Computed values

LDA gives Re3S2Se2Te2 (space group P3m1) a calculated band gap of 0.00 eV.

SCAN gives Pb2B2SiO7 (space group P-42_1m) (in the Ca2B2SiO7 lattice) a calculated band gap of 3.68 eV.

GW (G0W0@HSE06) predicts that InPbIO6 (space group P312) has a calculated band gap of 4.21 eV.

LDA predicts that Te2PtS6 (space group C2/m) (+1.5% uniaxial strain along [010]) has a calculated band gap of 0.57 eV.

HSE06 gives Y7Ni2TeSe (space group Imm2) (under uniaxial strain of +0.5% in the [001] direction) a calculated band gap of 0.00 eV.

HSE06 gives Au3Cu (space group Imm2) a calculated band gap of 0.00 eV. As measured, Au3Cu (ordered L1_2, Pm-3m) has a band gap of 0 eV (metallic, no gap).

r2SCAN+rVV10 predicts that InGa7Te3Se5 (space group P3m1) (-3% biaxial strain in the (0001) plane) has a calculated band gap of 0.28 eV.

r²SCAN predicts that Cr10FeCo (space group I4/mmm) (remark: doubtful) has a calculated band gap of 0.00 eV.

r²SCAN predicts that Ta4SnC2As (space group P-6m2) has a calculated band gap of 0.00 eV.

HSE06 gives antiperovskite Li3SeH a calculated band gap of 4.51 eV.

WC predicts that Rb4Mg2SnSi (space group Amm2) (remark: doubtful: the gap is so narrow that the bands may be crossed or inverted) has a calculated band gap of 0.13 eV.

HSE06 gives TiZr5C6 (space group C2/m) a calculated band gap of 0.00 eV.

HSE06 predicts that TaIr3Al2 (space group P4/mmm) (at p = 10 GPa) has a calculated band gap of 0.00 eV.

HSE06 predicts that FeSi2 (space group Cmce) (-3% biaxial strain in the (010) plane) has a calculated band gap of 1.71 eV. Measurements on unstrained FeSi2 (β, Cmce) find a band gap of 0.86 eV (quasidirect).

PBEsol0 gives Be8CoIrAl2 (space group P-4m2) (+1% uniaxial strain along [100]) (remark: doubtful: the k-points may have missed a band edge, or a crossing of bands) a calculated band gap of 1.30 eV.

HSE06 predicts that K2GeI6 (space group I4/m) has a calculated band gap of 0.88 eV.